RPBE gives Ga1 Nd1 O3 (space group Pnma, no. 62) a highest zone-centre mode frequency (LO/TO splitting included) of 607 1/cm.